An aluminum substitutional on silicon (AlSi) in coesite (silicon dioxide) (space group C2/c) (8f site at (0.22, 0.41, 0.46)) was studied in r²SCAN with HSE06 band edges (remark: further charges may be stable), where its 0–0 transition energy for electron capture starting from charge state 0 equals 5.37 eV, its dFC (electron capture, initial charge state 0) equals 1.50 eV, its mean phonon energy Eph for capture of an electron by the 0 charge state equals 87 meV, its lower bound on the Huang–Rhys factor S for electron capture in charge state 0 equals 17.3, its classical barrier for nonradiative electron capture in the 0 charge state equals 2.48 eV and its PL peak position for radiative electron capture by the 0 charge state equals 3.86 eV. Within r²SCAN with HSE06 band edges, an indium-on-gallium antisite defect (InGa) in chalcopyrite InGaP2 (space group I-42d) (under the most favorable growth conditions for the defect) is found to have a formation energy (charge 0, Fermi level at VBM) of 0.09 eV. The (001) face of epsilon-dititanium nitride (space group P4_2/mnm) (Ti2N termination above Ti2N) was studied in r²SCAN, where its surface energy equals 2.93 J/m². Within r²SCAN, the gallium–copper complex (GaZn–CuZn) in zinc(II) oxide is found to have an E_rel (lowest found at r = 4.56 Å, q = 0, zero at the nearest pair) of 0.20 eV. Within HSE06, the magnesium–gallium complex (MgAl–GaAl) in corundum (aluminum oxide) (remark: shallow levels aren't counted) is found to have a highest stable charge state of 2 e. The (101) face of Sr4(CN2)N2 (space group Pnma) (Sr termination above N, N (out of CN), Sr, C (out of CN) and 2 N, from the bulk band edges) was studied in r²SCAN, where its electron affinity equals 0.68 eV. The (001) face of Sr3SnS4 (space group I4/mmm) (Sr2S2 termination above SrSnS2, from the bulk band edges) was studied in r²SCAN+rVV10, where its electron affinity equals 1.91 eV. Within r²SCAN, the (100) face of TiTa5C4 (space group C2/m) (Ta2C termination above TiTaC2) is found to have an electron work function of 4.39 eV. The (0001) surface of PbSb2O6-type SrSb2O6 (space group P-31m) (ending in half a plane of Sr over 3 O) was studied in r²SCAN, where its occupied surface-state energy relative to the VBM equals 0.23 eV and its half the trace of the surface stress tensor (tensile positive) equals -1.1 N/m. A random alloy of Co2Fe0.25Zr0.75Al (space group Fm-3m) was studied in r²SCAN, where its E_f equals -0.43 eV per atom. Within r²SCAN+rVV10, the (11-20) face of Ba4Cr2US9 (space group P321) (3 Ba termination above Ba2S5, from the bulk band edges) is found to have an ionization potential of 3.54 eV. Within r²SCAN+rVV10, the (01-18) face of CuPt-ordered In2AsP (space group R3m) (In2AsP termination above In2AsP, from the bulk band edges) is found to have an ionization potential of 5.16 eV. Ca and Si on each other's sites in K2NiF4-type C2S (charge: 0) was studied in r²SCAN, where its close anti-site pair energy equals 6.22 eV. Within r²SCAN, a neutral tin-site vacancy (VSn) in Zr5Sn3P (space group P6_3/mcm) (under tin-rich conditions) is found to have a ΔEf of 3.81 eV. Within r²SCAN with HSE06 band edges, a lanthanum substitutional on calcium (LaCa) in CaY2ZrO6 (space group R3) is found to have an emission FWHM at 300 K for hole capture in charge state 0 of 0.64 eV. The (100) face of Sc5WRu6 (space group Cmmm) (Sc5WRu6 termination above Sc5WRu6) was studied in r²SCAN, where its outward relaxation of surface W atoms relative to the slab center equals -0.24 Å and its outward relaxation of surface Ru atoms relative to the slab center equals -0.10 Å. Within r²SCAN+rVV10, the (010) surface of PaCl5 (space group C2/c) (ending in Cl over 2 Cl) is found to have a half the trace of the surface stress tensor (tensile positive) of -0.1 N/m. Within r²SCAN with HSE06 band edges, a phosphorus-site vacancy (VP) in Be2GeSiP4 (space group I-4) is found to have a (1+/0) defect level above the top of the valence band of 0.84 eV, a (1+/0) defect level below the bottom of the conduction band of 0.73 eV, a (0/1−) defect level above the top of the valence band of 1.45 eV and a (0/1−) defect level below the bottom of the conduction band of 0.13 eV. Within r²SCAN+rVV10 with HSE06 band edges, a molybdenum substitutional on arsenic (MoAs) in InAsS4 (space group I-4) is found to have an unpaired electron number in the q = +1 state of 0.00, an unpaired electron number in the q = 0 state of 1 and an unpaired electron number in the q = -1 state of 2. Within r²SCAN+rVV10 with HSE06 band edges, interstitial hydrogen (H_i) in potassium bismuth sulfide (space group R-3m) (under the most favorable growth conditions for the defect) is found to have a formation energy (charge +1, Fermi level at VBM) of -0.14 eV and a formation energy (charge -1, Fermi level at VBM) of 3.64 eV. Within r²SCAN with HSE06 band edges, an oxygen substitutional on antimony (OSb) in IrSb2 (space group P2_1/c) (4e site, x = 0.16, y = 0.64, z = 0.32, in the growth limit that most favours the defect) is found to have a formation energy with the Fermi level at midgap of 2.82 eV. The (112) face of Sc3IrC4 (space group Immm) (C termination above Sc) was studied in r²SCAN, where its outward relaxation of surface C atoms relative to the slab center equals -0.40 Å. A vanadium substitutional on titanium in Ti2O(PO4)2 (space group P-1) (2i position, fractional coordinates 0.14, 0.38, 0.31) was studied in HSE06, where its (1+/0) defect level above the top of the valence band equals 2.33 eV, its (1+/0) defect level below the bottom of the conduction band equals 2.47 eV, its (0/1−) defect level above the top of the valence band equals 3.43 eV and its (0/1−) defect level below the bottom of the conduction band equals 1.37 eV. A silicon-on-nitrogen antisite defect (SiN) in disilicon dinitride oxide (space group Cmc2_1) (under the most favorable growth conditions for the defect) was studied in r²SCAN with HSE06 band edges (remark: further charges may be stable), where its formation energy with the Fermi level at midgap equals 4.90 eV.